Simulation summary

Formula & Symmetry & System & Method & A(¹³C) principal value (smallest in magnitude) [MHz] & Intermediate-magnitude principal value of the ¹³C hyperfine tensor [MHz] & A(¹³C) principal value (largest in magnitude) [MHz] & Core polarisation term of the ¹³C isotropic HFCC [MHz] \\
\hline
4H-SiC & P63mc & P on C's site next to Sc on Si's site, 4H polytype, charge +1, spin 1/2, on the quasi-cubic site of C and the quasi-cubic site of Si, about Cs symmetry, nucleus: C with 3 Si at 1.86 to 1.91 Å and 1 Sc at 2.14 Å, with the most spin & HSE06 & 10.3 & 10.6 & 175 & -63.2 \\